First-principles data

rhombohedral Ta2V3Cr in No. 166 (in the Zr2V3Cr lattice) was studied in DFT-HSE06, where its calculated VBM–CBM gap equals 0.00 eV.
monoclinic Ac4N2TeSeI2 in No. 8 was studied in DFT-r2SCAN, where its ΔEf equals -1.88 eV atom⁻¹.